HSE06 on r2SCAN+rVV10 geometries gives polar orthorhombic (Pca21) ZrO2 with N on 1.56% of the anion sites and H on 1.56% of the anion sites (homogeneous switching, Pca2_1 → Pbcm → Pca2_1 with O crossing the cation planes, stress-free Zr32O62NH cell) (remark: not checked against measurements) a ferroelectric switching barrier of 160.2 meV per formula unit.

r2SCAN+rVV10 gives the reaction H2O(g) + C2H5* → OH* + C2H6(g) (exchange with a surface group; the molecule's H atom bonds to the surface group's C atom, and the rest of the molecule stays on the surface) at a surface Ga atom on otherwise bare GaN(11-20) (neighbouring N site occupied by H, cell area 1.14 nm²) (remark: not checked against measurements) an activation barrier relative to the adsorbed state of 1.32 eV, an E_TS relative to separated reactants of -0.24 eV and an E_b,rev referenced to the adsorbed products of 0.52 eV.

r²SCAN predicts that a struck Hf lattice atom in HfO2 (monoclinic baddeleyite, a < b < c, β = 99°, bonded to 7 O, 192-atom supercell at 0 K, recoil about 3° off a bond axis, pointing away from that neighbour, 16° from pointing at a bonded neighbour, 68° from the c axis, impact parameter 0.6 Å to the O atom 2.1 Å ahead, single trajectory at 61.6 eV recoil energy) (remark: not checked against measurements) has a stored defect energy after relaxation of 9.35 eV.

B2GP-PLYP-D3(BJ)//ωB97X-D3(BJ) gives the gas-phase dissociative ionization e⁻ + PH(NMe2) → PH + NMe2⁺ (rearranged) + 2 e⁻ (remark: not checked against measurements) a thermochemical onset at 0 K of 8.64 eV.

ωB97M-V//r2SCAN+rVV10 gives the reaction Mg* + dmpe(g) → Mg(dmpe)* (dmpe = 1,2-bis(dimethylphosphino)ethane) at a top Mg atom (originally bonded to 5 Cl) on MgCl2(10-14) (1.56 nm² cell) (remark: not checked against measurements) a ΔE of ligand uptake of -1.90 eV.

r2SCAN ΔSCF on r2SCAN+rVV10 geometries gives a Si atom (in C6H18ClSb2Si2; bonded to 3 C and Sb; one of 2 alike) of the adsorbed product of the step O-SbCl2* + Sb(SiMe3)3 → O-SbCl(Sb(SiMe3)2)* + SiMe3Cl (earlier: SbCl3 binds at O-H and loses Cl as HCl) on α-cristobalite SiO2(101) slab with single (Q3) silanols at a coverage of 4.9 nm⁻² (coverage 0.61 × 10¹⁴ cm⁻²) (remark: not checked against measurements; the product may have lower forms; less sure, as electrons probably drifted into a level that the hole pulls down) a core-level Si 2p3/2 binding-energy shift (relative to Si bonded to 3 C and Sb in gaseous Sb(SiMe3)3) of 0.09 eV and a final-state (screening) part of the Si 2p3/2 shift (relative to Si bonded to 3 C and Sb in gaseous Sb(SiMe3)3) of -0.53 eV.

RPBE//r2SCAN+rVV10 predicts that the reaction N(surface) + 3 HCl(g) → 3 Cl(surface) + NH3(g) on β-Si3N4(10-10) slab, initially clean, following replacement of nitrogen by chlorine (3.0 N nm⁻², 3 Cl for each) (1.32 nm² supercell) (remark: not checked against measurements; a rebuilt layer, which a real surface needn't reach; this coverage is unstable against its neighbours, or a lower structure was missed) has a mean energy change of the reaction on going from 2.3 nm⁻² to this coverage of -3.00 eV.

PBE0-D3(BJ)/SMD//B3LYP-D4 gives Al–N bond cleavage in Al(OH)F(H2O)-NHAl(OH)2(H2O) (a cluster model of AlN) by OH⁻ in aqueous solution (reactants plus 3 explicit H2O, etchant conc. 1 M, hydrolysis route) (remark: this method missed its lab check; includes the metal's uptake of water; the metal may hold too few waters; forms with a further bridge, which can be much lower, were left out) a ΔG_RC relative to isolated reactants (T = 25 °C) of -57.7 kJ mol⁻¹, a Gibbs free energy of activation for Al–N bond cleavage at 25 °C relative to the separated reactants of -8.6 kJ mol⁻¹ and a ΔG_PC relative to isolated reactants (T = 25 °C) of -88.5 kJ mol⁻¹.